Simulation summary

Be2SnGeP4 (I-4) (-1.5% biaxial strain in the (001) plane) was studied in r2SCAN, where its volume equals 18.3 Å³ per atom.
BaCuGe (P63/mmc) was studied in PBEsol (remark: without LO-TO splitting), where its highest zone-center phonon equals 204 cm⁻¹.